Calculations on orthorhombic Na3LuSb2 [Ibam, orthorhombic] with HSE06 yield a computed Eg of 1.3 eV.
Calculations on monoclinic Li2ZrS3 [C2/m, monoclinic] with PBE yield a computed Eg of 1.1 eV.